{"compound": "HfCl4 adsorbed on Ru(0001), with a quarter layer of O in hcp hollows (2×2)", "system": "coverage 0.99 per nm², intact", "method": "r²SCAN+rVV10", "closest bonding distance of adsorbate Cl to surface Ru [Å]": 2.49, "closest bonding distance of adsorbate Hf to surface O [Å]": 2.01, "largest change in d(Hf–Cl) from the free to the adsorbed molecule [Å]": 0.220}